First-principles data

With r2SCAN meta-GGA, we obtain for barium gadolinium zinc oxide (Ba₅Gd₈Zn₄O₂₁) (I4/m) a net spin moment of 0.00 μ_B/atom.
Calculations on LiNi(SO4)2 (P1) with r2SCAN+U yield a net spin moment of 0.03 μ_B/atom.